DFT results

- SrCuSn$_{2}$(001) surface [Cmcm], film thickness 9.0 Å: DFT (PBEsol) N(E) within ~0.2 eV of E$_{F}$ 0.493 states/eV per atom
- SrGe, (001) film, ~10 Å thick: SCAN+rVV10 (remark: doubtful) N(E) within ~0.2 eV of E$_{F}$ 0.333 states/eV per atom
- ZrNbSn [I4/mmm]: rMS-RPBEl N(E) within ~0.2 eV of E$_{F}$ 0.557 states/eV per atom
- CaNiO3 [I4/mcm], (100) surface, 10.1 Å film: DFT (PBEsol) (remark: doubtful: the cell isn't fully relaxed) N(E) within ~0.2 eV of E$_{F}$ 0.786 states/eV per atom, spin polarization ratio near the Fermi energy -38.43 %, maximum local spin moment 0.200 μ_B
- ScTi$_{2}$Ru$_{3}$ [P4/mmm]: HISS N(E) within ~0.2 eV of E$_{F}$ 0.277 states/eV per atom
- Sr$_{2}$Pt$_{2}$Al$_{3}$(001) surface [C2/m], film thickness 12.9 Å: DFT-LDA (remark: doubtful) N(E) within ~0.2 eV of E$_{F}$ 0.403 states/eV per atom
- TiCoAgAl(110) surface [P4mm], film thickness 16.1 Å: HSE12s N(E) within ~0.2 eV of E$_{F}$ 0.475 states/eV per atom
- Hf$_{2}$Zr$_{7}$(10$\bar{1}$0) surface [P$\bar{6}$2m], film thickness 7.5 Å: WC N(E) within ~0.2 eV of E$_{F}$ 1.597 states/eV per atom
- Y3Pd2Al [P4/mmm], (110) surface, 7.3 Å film: DFT (PBEsol) N(E) within ~0.2 eV of E$_{F}$ 0.621 states/eV per atom
- PdAuIn$_{4}$(101) surface [P4/mmm], film thickness 11.1 Å: DFT (PBEsol) N(E) within ~0.2 eV of E$_{F}$ 0.461 states/eV per atom
- InNiSb [F-43m], (110) surface, 4.4 Å film: SG4 N(E) within ~0.2 eV of E$_{F}$ 0.600 states/eV per atom
- Ti$_{2}$VSn, (110) film, thickness: approx. 12 Å, indexing: ordered cell: r2SCAN meta-GGA (remark: doubtful: the cells may be in different spin or electronic states, so their differences needn't come from the stated change) N(E) within ~0.2 eV of E$_{F}$ 1.041 states/eV per atom
- V$_{4}$Mo$_{5}$ [C2/m]: DFT (PBEsol) N(E) within ~0.2 eV of E$_{F}$ 0.615 states/eV per atom, Voigt–Reuss–Hill shear modulus 95.98 GPa, VRH Young's modulus 254.8 GPa, ν$_{H}$ 0.327, speed of sound (longitudinal, polycrystalline) 6.488 km/s, shear sound speed (polycrystalline) 3.287 km/s
- BaMn2Bi2 [I4/mmm], (100) surface, 4.5 Å film: HSE12 (remark: not the ground state) N(E) within ~0.2 eV of E$_{F}$ 0.190 states/eV per atom, spin polarization ratio near the Fermi energy 23.34 %, maximum local spin moment 4.576 μ_B
- SrAg$_{2}$SbAs(100) surface [P4/nmm], film thickness 6.9 Å: HISS (remark: doubtful) N(E) within ~0.2 eV of E$_{F}$ 0.323 states/eV per atom
- Ca$_{2}$MgRh$_{2}$ [P4/mbm]: r²SCAN+rVV10 N(E) within ~0.2 eV of E$_{F}$ 0.339 states/eV per atom
- Hf5Co4Zn [P4/mmm], (110) surface, 4.4 Å film: r2SCAN meta-GGA N(E) within ~0.2 eV of E$_{F}$ 0.635 states/eV per atom, spin polarization ratio near the Fermi energy -5.93 %, maximum local spin moment 0.956 μ_B
- ScTeSe$_{4}$ [C2/m], sheet, 1-layer-thick film: r²SCAN+D3(BJ) N(E) within ~0.2 eV of E$_{F}$ 0.511 states/eV per atom
- Ti2Ge [P4/nmm], (001) surface, 14.2 Å film: DFT (PBEsol) N(E) within ~0.2 eV of E$_{F}$ 0.860 states/eV per atom
- ZrPtSi$_{2}$ [Cmcm]: MS-B86bl N(E) within ~0.2 eV of E$_{F}$ 0.184 states/eV per atom
- AgCu$_{5}$(100) surface [Cmmm], film thickness 10.9 Å: DFT (PBEsol) N(E) within ~0.2 eV of E$_{F}$ 0.306 states/eV per atom
- L12 YPd$_{3}$(111) surface, film thickness 11.7 Å: HSE06 hybrid DFT N(E) within ~0.2 eV of E$_{F}$ 0.264 states/eV per atom
- NbV6Mo2, (001) film, about 9 Å thick (on the ordered crystal's own axes), with Ta for the outermost V: r2SCAN meta-GGA N(E) within ~0.2 eV of E$_{F}$ 1.266 states/eV per atom
- Ta$_{5}$Mo$_{4}$ [I4/mmm]: HSE06 hybrid DFT N(E) within ~0.2 eV of E$_{F}$ 0.566 states/eV per atom